| Compound | Symmetry | Functional | Energy of mixing ΔE_mix (reference states: BeZnTe2 and BeZnS2, both in space group R3m) [meV/atom] |
|---|---|---|---|
| BeZnTeS | Cm | BEEF-vdW | 66.41 |